ωB97M-V/SMD//B3LYP-D4 run on intermediate in the aqueous cleavage of the Ta-N bond of TaO(OH)2-NHTaO(OH)2 (a cluster model of the oxidised surface of a nitride of Ta) by HF with H3O⁺, 3 further explicit waters, etchant at 1 mol/L, its parts already together, a path on which the metal first binds the new group; at this point: with the bond whole and a new group other than water on the metal finished: Wiberg bond index of the Ta–N bond to the leaving group = 0.43, central Ta atomic charge (IAO) = 2.03 e, IAO-derived partial atomic charge on the N being displaced = -0.93 e, Ta-F Wiberg bond order (new bond) = 0.60
r2SCAN run on missing aluminum atom on the L12 Al₃Zr(111) surface terminated by both aluminum and zirconium, ideal truncation of the bulk crystal (remark: not checked against measurements) finished: attempt frequency ν0 from Vineyard's formula = 11 THz, absolute value of the transition-state imaginary frequency = 3.7 THz